Calculated properties

## interstitial H in amorphous Ga-Zn oxide (Ga:Zn = 5:1), 174-atom sample no. 3
r²SCAN + transition-state theory results
remark: a learned potential made the glass; the activation energy is too high, to judge by measurements
E$_{a}$ of defect diffusion in charge state +1, 100–400 °C: 1.30 eV
base-10 logarithm of the diffusivity prefactor D$_{0}$ in cm²/s in the +1 charge state, 100–400 °C: -1.1

## the gas-phase reaction Sr(mmp)2 → Sr(mmp) + mmp, mmp: 1-methoxy-2-methyl-2-propoxo
PBE0-D3(BJ) results
remark: not checked against measurements
BDE at 298 K: 410.0 kJ/mol
ΔS(298 K, 1 bar) for the reaction: 203 J/(mol K)

## amorphous form of InGaZnO$_{4}$, O atom (bonded to 1 In, 1 Ga and 1 Zn; 2.52 Å from the defect) at interstitial H (charge +1; as a hydroxyl; nearest metals Ga at 2.3 Å, Zn at 2.5 Å, Zn at 2.5 Å, In at 2.6 Å and Zn at 2.7 Å)
HSE06 on r²SCAN geometries results
remark: such values missed their lab check; a learned potential made the glass
¹⁷O QCC (C_Q): 5.37 MHz

## rupture of the Ge–H bond of the Ge model cluster GeH(GeH$_{3}$)$_{2}$–H by HF(aq), 3 extra explicit H2O, [etchant] = 1 M, direct route, no adduct
ωB97M-V/C-PCM//B3LYP-D4 results
remark: this method missed its lab check; the change with temperature is unreliable; ωB97M-V's barriers for Ge and SiGe are far above those from measured etch rates
log10(k$_{Eyring}$/s⁻¹) per bond at 80 °C with 1 mol/L etchant: -11.4

## gas-phase ion-pair formation e⁻ + CoH(chd) → CoH⁻ + chd⁺ + e⁻, chd: 1,3-cyclohexadiene
PBE0-D3(BJ)//ωB97X-D3(BJ) results
remark: not checked against measurements; a ground state's spin is unsure
reaction threshold energy from thermochemistry at 0 K: 8.88 eV

## rutile GeO$_{2}$ (No. 136), complex of Al at the Ge position and H at an interstitial site, charge 0, atom: O with 2 Ge at 1.86 to 1.87 Å and 1 Al at 1.88 Å, 1.9 Å from the defect
PBEsol ΔSCF on r²SCAN geometries results
remark: such values missed their lab check
O 1s core-electron binding energy shift (ΔCEBE) relative to the pristine lattice: -0.39 eV

## S substituting for Si at the coincidence interface of tetragonal MoSi2(110) with Ti-terminated TiN(111), most stable site, one solute atom per 0.71 nm², matched at 4:9 surface cells, rotated by 0.1°, TiN strained by 0.9% and 0.6%
r2SCAN results
remark: an idealized interface, with no sites tried inside the TiN
shortest S–Ti interatomic distance involving the solute: 2.36 Å
shortest S–Mo interatomic distance involving the solute: 2.46 Å
shortest S–Si interatomic distance involving the solute: 2.61 Å
Bader charge of the sulfur solute: -1.06 e
Hirshfeld-partitioned magnetic moment of solute S: 0.00 μ_B
Voronoi volume of the S solute: 13.3 Å^3

## initially bare Cu(111), then modified (added Cl: 1.5 per nm²), recoil ejection of Cl from the surface, kick along the outward normal to the Cl atom, which has 3 Cl-Cu bonds to the surface and is outermost, 0.66 nm² cell at 0 K, one trajectory after a recoil of 3.672 eV
r²SCAN molecular dynamics results
largest force drawing Cl back toward the surface: 1.85 eV/Å
upward shift of the chlorine atom where the force is largest: 0.76 Å
emission angle with respect to the normal at the moment the chlorine escapes the surface: 0 deg
lateral kinetic energy of the Cl atom as it clears the surface: 0.00 eV
slab KE as Cl clears the surface: 0.05 eV
max. displacement in the slab as the Cl gets clear: 0.13 Å

## reaction ZrCl4* + SiH3* → ZrCl3* + SiH3Cl* on Si-terminated ZrSi2(021) (axes c < a < b)
rev-vdW-DF2 results
remark: this method missed its lab check; the saddle has no imaginary mode on a rigid slab
reaction barrier referenced to the separately adsorbed reactants: 1.00 eV

## gas-phase dissociative ionization e⁻ + BCpCl2 → BCpCl + Cl⁺ + 2 e⁻
ωB97M-V//ωB97X-D3(BJ) results
remark: not checked against measurements
reaction threshold energy from thermochemistry at 0 K: 17.99 eV

## cubic perovskite TiSrO$_{3}$, Zn at an interstitial site, Δμ$_{i}$ = 0 for all elements, relative to the elemental phases
rev-vdW-DF2 with HSE06 band edges results
remark: a lower state may be missing; not checked against measurements
midgap formation energy: 2.16 eV
favoured charge state with the Fermi energy at the middle of the band gap: 2 e

## Ge-H scission by HF$_{2}$⁻ (aq., Ge(SiH$_{3}$)$_{2}$(OH)-H cluster for SiGe), 3 extra explicit H2O, [etchant] = 1 M, direct route, no adduct
ωB97M-V/SMD//B3LYP-D4 results
remark: this method missed its lab check
electronic energy of the reactant complex relative to the isolated reactants: -35.3 kJ/mol
electronic energy of the transition state relative to the separated reactants (Ge-F forms, Ge-H breaks and H transfer): 57.3 kJ/mol
electronic energy of the product complex relative to the isolated reactants: -47.7 kJ/mol

## cubic AlRh (No. 221), substitutional C (C_Al) in the off-centre configuration
r2SCAN results
remark: not checked against measurements; it's magnetic in only some functionals
ΔE$_{f}$ relative to the most stable C site (Rh-rich limit set by E$_{f}$ = 0 for a native defect): 0.00 eV
ΔE$_{f}$ relative to the most stable C site (Al-rich limit set by E$_{f}$ = 0 for a native defect): 2.12 eV
formation energy above that of the most favorable C site, for chemical potentials at the middle of their allowed range: 0.49 eV

## SiF$_{3}$N(CH$_{3}$)$_{2}$* → N(CH$_{3}$)$_{2}$* + SiF$_{3}$* on Si-terminated TaSi$_{2}$(10$\bar{1}$2)
harmonic transition-state theory on rev-vdW-DF2 results
remark: this method missed its lab check on barriers
log10 k$_{fwd}$ (s⁻¹) at 200 °C: 7.8
log10 k$_{fwd}$ (s⁻¹) at 300 °C: 8.5
log10 k$_{fwd}$ (s⁻¹) at 400 °C: 8.9
300 °C reverse rate constant per site at unit coverages, log10(k/s⁻¹): 2.9
log10 of the reactive sticking probability at 300 °C: -4.3

## Mg/Si co-substituted wurtzite AlN with cation-site fractions of 8.33% Mg and 8.33% Si, (0001) film, ε$_{xx}$ = ε$_{yy}$ = -2%, single SQS cell (Al$_{40}$Mg$_{4}$Si$_{4}$N$_{48}$), single ferroelectric domain
r²SCAN+rVV10 results
remark: not checked against measurements
stiffness matrix element C11: 430 GPa
stiffness matrix element C12: 167 GPa
stiffness matrix element C13: 109 GPa
stiffness matrix element C33: 420 GPa
stiffness matrix element C44: 109 GPa

## N dangling bond bonded to two Al and one Ga, close to the interface of SiO$_{2}$ on polar Al$_{0.25}$Ga$_{0.75}$N faces, 0.8 Å into the Al0.25Ga0.75N from interface 2, the N face, (000-1), of Al0.25Ga0.75N against SiO2, total charge 0, reaction: N• + H2 → N-H + H
r²SCAN + harmonic transition-state theory results
remark: one path at one site in one model; only H's modes are counted; no tunnelling; not checked against measurements
deuterium kinetic isotope effect (k$_{H}$/k$_{D}$) for the backward reaction at 125 °C: 1.6
deuterium kinetic isotope effect (k$_{H}$/k$_{D}$) for the backward reaction at 400 °C: 1.5

## reaction RuCp(CO)* → Ru(Cp)* + CO* on Ru(10-15)
harmonic transition-state theory on optB88-vdW//rev-vdW-DF2 results
remark: the same calculation in rev-vdW-DF2 missed its lab check on barriers
log10 k$_{fwd}$ (s⁻¹) at 200 °C: 10.2
log10 k$_{fwd}$ (s⁻¹) at 300 °C: 10.7
log10 k$_{fwd}$ (s⁻¹) at 400 °C: 11.1
300 °C reverse rate constant per site at unit coverages, log10(k/s⁻¹): 10.1

## Mo(110) with 0.9 F per nm² on its terrace, etch step *MoF4 + *F → MoF5(g) (the Mo is an adatom, and takes F from the terrace), 1.12 nm² cell
rev-vdW-DF2//r²SCAN+rVV10 results
remark: not checked against measurements
E$_{a}$: 0.97 eV
reverse barrier from the adsorbed products: 0.03 eV

## amorphous indium gallium oxide with an atomic In:Ga ratio of 1:1, O atom (bonded to 2 In and 1 Ga; 3.43 Å from the defect) at interstitial H (charge +1; as a hydroxyl; nearest metals In at 2.7 Å, In at 2.7 Å, In at 2.9 Å, Ga at 2.9 Å and In at 3.0 Å)
r2SCAN results
remark: not checked against measurements; a learned potential made the glass; without the cell's charged background, about 0.2 eV higher per unit of positive charge; with the core hole its sign may differ
initial-state contribution to the O 1s binding energy shift from the average over O atoms in the defect-free film: -0.12 eV
defect-induced initial-state shift in the O 1s binding energy of the same atom: -0.01 eV

## two-atom system of uncharged H and P in free space, lowest-energy state found, with respect to the isolated atoms
scalar-relativistic ωB97M-V results
remark: not checked against measurements
interaction energy at a separation of 0.6 Å: 34.79 eV
interaction energy at a separation of 0.7 Å: 19.42 eV
interaction energy at a separation of 0.8 Å: 9.924 eV
interaction energy at a separation of 0.9 Å: 4.119 eV
interaction energy at a separation of 1 Å: 0.622 eV
interaction energy at a separation of 1.1 Å: -1.421 eV

## near-interface O vacancy with incorporated F in the Al$_{2}$O$_{3}$/Si(001) stack, 0.2 Å into the amorphous Al2O3 from interface 1, the upper (001) face of Si against Al2O3
TASK results
remark: one site in one model; the same calculation in HSE06 missed its lab check
Fermi energy relative to the Si VBM at which charge states +1 and -1 are equally stable: 0.60 eV

## initially bare TiN(100), then modified (N replaced by 3 F: 5.6 per nm²), recoil ejection of F from the surface, kick along the outward normal to the F atom, which has 1 F-Ti bond to the surface and lies 0.02 Å below the highest atom, 0.71 nm² cell at 0 K, one trajectory after a recoil of 8.328 eV
r²SCAN molecular dynamics results
remark: the fragment may still share charge with the slab where its flight was stopped
potential energy change at 54.48 fs: 5.13 eV
potential energy change at 66.41 fs: 5.37 eV

## ZnO(10$\bar{1}$0)-supported Cu_2 (clean surface, wurtzite phase), lowest-energy structure found, unreacted with the surface
rev-vdW-DF2 results
remark: the same calculation in r2SCAN+rVV10 missed its lab check
energy per atom to break the cluster up completely into isolated adatoms on the surface: 0.59 eV
energy to remove one atom from the cluster as an isolated adatom: 1.17 eV
ΔE per atom relative to bulk metal: 1.22 eV
per-atom atomization energy of the supported cluster, to free atoms and the bare surface: 2.38 eV

## Cu2O(100) with 5.6 bridging OH per nm² (a model of copper's native oxide) versus amorphous SiO2 with 4.1 OH per nm², initial uptake of tricarbonyl(trimethylenemethane)ruthenium after the inhibitor butylphosphonic acid (100 Pa; a layer with a one-molecule gap in each cell wherever it stays), precursor at 10 Pa
transition-state theory on r²SCAN+rVV10 (no better than guessing on published processes) results
remark: this method missed its lab check on sticking probabilities; first steps on ideal surfaces, not a film's selectivity; one patch of a glass that a learned potential made; the reference surface relaxed to a lower form; the slab has a lower form; this approach missed its lab check on selectivity; uptake on SiO2 may be too high; uptake on oxidised Cu is rough
lg of the uptake rate on surface-oxidised Cu relative to that on SiO$_{2}$, at 150 °C: -22.5
lg of the uptake rate on surface-oxidised Cu relative to that on SiO$_{2}$, at 250 °C: -18.1
lg of the uptake rate on surface-oxidised Cu relative to that on SiO$_{2}$, at 350 °C: -15.2

## α-quartz SiO2 (P3221), Ga on Si's site, charge +1, spin 1, about C1 symmetry, nucleus: O with 2 Si at 1.60 to 1.64 Å, 2.48 Å from the atom with the most spin
DD-PBE0 on HSE06 geometries results
remark: HSE06, which gave the structure, may spread the hole too far
isotropic ¹⁷O HFCC: -9.21 MHz
electron–nuclear dipolar coupling constant T for ¹⁷O (A∥ = A$_{iso}$ + 2T): -6.29 MHz
oxygen-17 quadrupole coupling constant (QCC): -5.05 MHz
spin-up minus spin-down electron count in the atom's Voronoi cell: 0.065 electrons

## cubic Si (No. 227), Al interstitial at the 30° Shockley partial dislocation, Burgers vector 1/6⟨112⟩, line along ⟨110⟩, glide plane (111), core structure: glide set, with its core atoms paired along the line, one defect per 15.4 Å of line
dielectric-dependent r²SCAN hybrid on r²SCAN geometries results
remark: the same calculation in r2SCAN missed its lab check
E$_{b}$ to the dislocation (q = +1, E$_{b}$ > 0 attractive): 1.22 eV

## 4H-SiC (P63mc), vacancy of C next to a vacancy of C, on the quasi-cubic site of C and the quasi-cubic site of C, net spin 1 μB at charge +1 and 0 μB at charge 0
HSE06 results
remark: such energies were too low in their lab check
vertical PL energy, conduction band electron captured by the defect at q = +1: 0.95 eV
vertical absorption energy for exciting an electron from the defect at charge 0 to the conduction band: 1.93 eV
vertical luminescence energy for valence-band hole capture, initial defect charge 0: 1.21 eV
vertical photoionization energy for hole emission from charge state +1: 2.19 eV

## reaction RhCp(CO)2* → Rh(cyclo[CCHCHCHCH])(CO)2* + H* on Rh(111) precovered with 1.3 (Cp) per nm², in-plane cell area 1.57 nm²
harmonic transition-state theory on RPBE//rev-vdW-DF2 results
remark: the barrier may be too high, as the path starts above the reactants' lowest state; may be too fast, as any rise to the separated fragments isn't counted
common logarithm of the reaction probability per surface collision from the gas phase at 300 °C, layer blocking not included: -3.5

## P63mc ZnO containing 1.2×10²¹ cm⁻³ of H_O substitutional defects (2.78% of O sites), ordered doping, neutral 3m-symmetry centers, lattice parameters constrained to undoped r2SCAN values, excluding spin-orbit coupling
TASK on r²SCAN geometries results
remark: the same calculation in HSE06 missed its lab check; another form is close in energy, and other methods may prefer it
optical effective mass along the c axis (undoped host, rigid bands, same electron concentration): 0.447 m_e
in-plane (⊥ c) electron optical mass for the rigid-band host at equal carrier concentration: 0.467 m_e

## amorphous Al$_{2}$O$_{3}$ with 7.2 OH/nm², Mo(CO)6 adsorbed on a full inhibitor layer of 2,2,6,6-tetramethyl-3,5-heptanedione (enol) (bound by Hthd + OH* → C11H19O2* + H2O; 1.8 per nm²), less one molecule per cell,, A = 1.11 nm² per cell
r²SCAN+rVV10 results
remark: one patch of a glass that a learned potential made; the slab has a lower form
d(O_ads–H_surf), shortest: 2.24 Å
height of the precursor Mo atom above the topmost heavy atom of the undisturbed layer: -0.6 Å
net Bader charge of the adsorbed molecule: -0.05 e

## H_i point defect near the interface of a-HfO$_{2}$ on a-InGaZn$_{4}$O$_{7}$, d = 4.7 Å from interface 1 into a-HfO$_{2}$, bonding: 1 O (q = +1), 3 Hf (q = -1)
HSE06 results
remark: one site in one model; one charge is only metastable; this method missed its lab check; includes rebonding
unrelaxed trap level (0 → +1, initial-state geometry) above the valence band top of amorphous InGaZn$_{4}$O$_{7}$: 0.64 eV
lattice relaxation energy following the vertical 0 → +1 transition: 6.09 eV
ΔQ between the relaxed geometries of charge states +1 and 0: 17.7 amu^½ Å

## SiBr$_{3}$CH$_{3}$* → SiBr$_{3}$* + CH$_{3}$* on Si-terminated NbSi$_{2}$(10$\bar{1}$2)
optB88-vdW//rev-vdW-DF2 results
remark: not checked against measurements
surface reaction energy ΔE, each adsorbate in its own cell: -0.72 eV